DFT results

CuScZrS4 [Imma], electrons; r2SCAN with spin–orbit coupling (remark: The undoped crystal's own electrons and holes change the coefficient by 10 μV/K or more up to 10¹⁸ per cm³ at 300 K, up to 10¹⁹ at 600 K and up to 10²⁰ at 900 K, and the second set's often at heavier doping and lower temperature too. Those values hang on the gap, and on giving electrons and holes the same relaxation time. r2SCAN usually makes a gap too narrow. HSE06 gives these bands a gap of 0.74 eV); thermopower S with 1e+18 carriers/cm³ at 900 K -16 μV K⁻¹; thermopower S with 1e+19 carriers/cm³ at 900 K -42 μV K⁻¹; thermopower S with 1e+20 carriers/cm³ at 900 K -126 μV K⁻¹
Mg2BaSe3 [Immm], holes; HSE06 with spin–orbit coupling; thermopower S with 1e+18 carriers/cm³ at 900 K 610 μV K⁻¹; thermopower S with 1e+19 carriers/cm³ at 900 K 414 μV K⁻¹; thermopower S with 1e+20 carriers/cm³ at 900 K 243 μV K⁻¹; thermopower S with 1e+21 carriers/cm³ at 900 K 159 μV K⁻¹
monoclinic LaTaO4 [P21/c], holes; HSE06 with spin–orbit coupling; thermopower S with 1e+18 carriers/cm³ at 900 K 855 μV K⁻¹; thermopower S with 1e+19 carriers/cm³ at 900 K 656 μV K⁻¹; thermopower S with 1e+20 carriers/cm³ at 900 K 458 μV K⁻¹; thermopower S with 1e+21 carriers/cm³ at 900 K 262 μV K⁻¹
BiRuTe [P21/c], holes; HSE06 with spin–orbit coupling; thermopower S with 1e+18 carriers/cm³ at 900 K 228 μV K⁻¹; thermopower S with 1e+19 carriers/cm³ at 900 K 454 μV K⁻¹; thermopower S with 1e+20 carriers/cm³ at 900 K 295 μV K⁻¹; thermopower S with 1e+21 carriers/cm³ at 900 K 129 μV K⁻¹